Computed values

* Si11As4 [C2/m]: HSE06, with r²SCAN's spin-orbit correction calculated bandgap of the photodiode absorber 0.92 eV
* Ga₃AlO₆ [R3]: r2SCAN enthalpy of formation -2.37 eV per atom
* Gd₂Fe₃Ni₇ [Cmmm], (110) surface: r2SCAN surface energy σ 1.90 J m⁻²
* Bi₅GaF₆ [R32]: r2SCAN magnetization M 0.00 Bohr magnetons per atom
* K₆Na₆WO₆ [R3̄]: r2SCAN spectral width of the transparent region above the lowest plasmon frequency 0.00 eV, hyperbolic bandwidth 0.00 eV, C* 34, L* value 60, redness (a*) 11, b* color value (+ yellow, − blue) 32
* Tm₂Au₂In [P4/mbm]: r2SCAN volumetric mass density 12.58 g cm⁻³, decomposition energy ΔEd (compound minus competing phases) -24 meV per atom, DOS at the Fermi level 0.48 per eV per atom
* AgGaSi2As2P2 [C2], (100) surface: r2SCAN surface energy σ 0.74 J m⁻²
* Li8InGa7Te16 [P2]: r²SCAN+rVV10 atomic volume 29.8 Å^3/atom
* Hg3UO6 [R-3]: r2SCAN magnetization M 0.00 Bohr magnetons per atom
* La₃Bi₂Te [Immm], spin-orbit: if heavy: the Boltzmann equation for a metal (on r²SCAN's electron-phonon coupling, with PBEsol's spin-orbit correction) ρph(300 K) from r2SCAN with any SOC correction 29.93 μΩ·cm, electrical resistivity due to phonon scattering at 300 K in the direction of highest conductivity (r²SCAN plus any spin-orbit coupling correction) 28.73 μΩ·cm, maximum-to-minimum directional resistivity ratio from r2SCAN with any spin-orbit coupling correction 1.12, electronic mean free path ℓ at T = 300 K from r²SCAN, with any spin–orbit coupling correction included 10.0 nm, Drude relaxation time at 300 K (r2SCAN, with any spin-orbit correction) 16.7 fs, 300 K resistivity of 8-nm-wide square nanowires from r2SCAN, corrected for spin-orbit interaction where applicable 50.1 μΩ·cm
* InGa6N7 [I-4m2], temperature: 300: HSE06 HSE06 lattice thermal conductivity κ_lat in the c direction at 300 K from the phonon Boltzmann equation 63.95 W m-1 K-1
* germanium monosulfide (GeS) [Cmcm]: r²SCAN+D4 volumetric mass density 3.57 g cm⁻³, decomposition energy ΔEd (compound minus competing phases) 28 meV per atom [measured: GeS (amorphous): density 3.31 g/cm³]